Computed values

NiAl in No. 221, unsupported Ø 2.14 nm nanowire with [100] axial orientation, made, 88 atoms per unit cell, composition Al₄₄Ni₄₄ | PBEsol on rescaled r2SCAN geometries (remark: this method missed its lab check on elements' work functions) | WF: 4.56 eV
the gas-phase dissociative ionization e⁻ + ZnEt(NiPr2) → Zn(NiPr2) + C2H5⁺ + 2 e⁻ | PBE0-D3(BJ)//ωB97X-D3(BJ) (remark: not checked against measurements) | minimum energy thermochemically required for the reaction at 0 K: 11.07 eV
one Bi atom on a free-standing h-BN monolayer with a four-atom vacancy (one N atom plus its three nearest neighbors removed) | rev-vdW-DF2 on r2SCAN+rVV10 geometries (remark: the same calculation in r2SCAN+rVV10 missed its lab check) | adsorption energy at the most stable site, relative to the isolated atom (positive = bound): 5.54 eV | energy at the penetration transition state, referenced to the free atom: -5.30 eV | energy of the most strongly bound site measured from the adatom state on the pristine sheet: -5.36 eV | ETS for penetration vs. adatom on the pristine sheet: -5.12 eV
gaseous HfHCl3, name: trichlorohydridohafnium | binary-encounter-Bethe (BEB) theory on Hartree-Fock orbitals with an ωB97M-V threshold (remark: not checked against measurements; Hartree-Fock's electronic state may differ from DFT's) | maximum total electron-impact ionization cross section: 12.9 Å² | electron impact energy at maximum σ_ion: 72 eV
the gas-phase dissociative electron attachment e⁻ + RuO2(OH)2 → RuO2(OH)⁻ + OH | PBE0-D3(BJ)//ωB97X-D3(BJ) (remark: not checked against measurements) | minimum energy thermochemically required for the reaction at 0 K: 0.06 eV
Nb in No. 229, unsupported Ø 0.65 nm nanowire with [100] axial orientation, made, 6-atom repeat unit, axial transport at 300 K | PBEsol + non-self-consistent spin-orbit coupling on rescaled r2SCAN geometries (remark: not checked against measurements; functionals differ widely on its moments; its moments gain little, and may vanish with more k-points) | conductance in the ballistic limit (Fermi energy shifted by -0.2 eV): 7.63 G₀ | conductance in the ballistic limit (Fermi energy shifted by -0.1 eV): 7.33 G₀ | conductance in the ballistic limit (Fermi energy shifted by +0.1 eV): 5.64 G₀ | conductance in the ballistic limit (Fermi energy shifted by +0.2 eV): 7.57 G₀
pristine CoSi₂(111) terminated by a complete Si–Co–Si triple layer, Ti atom (bonded to 4 N, and to Co of the surface) of intact adsorbed Ti(NMe2)4, adsorbate coverage of 0.91 per nm² | PBEsol ΔSCF on r2SCAN+rVV10 geometries (remark: not checked against measurements; less sure for a transition metal in a compound) | core-level Ti 2p3/2 binding-energy shift (relative to Ti bonded to 4 N in gaseous Ti(NMe2)4, after adding the adsorbate-free surface's work function): 0.07 eV
the reaction CH3OH* → CH2OH* + H* on N/Ti-terminated TiN(100) | harmonic transition-state theory on r2SCAN+rVV10//rev-vdW-DF2 (remark: the same calculation in rev-vdW-DF2 missed its lab check on barriers) | log₁₀ of the forward rate constant kf (s⁻¹) at 200 °C: -3.0 | log₁₀ of the forward rate constant kf (s⁻¹) at 300 °C: -0.4 | log₁₀ of the forward rate constant kf (s⁻¹) at 400 °C: 1.4 | log10 kb (s⁻¹ per site, unit coverages) at 300 °C: 5.8 | base-10 logarithm of the reactive sticking coefficient at 300 °C: -9.8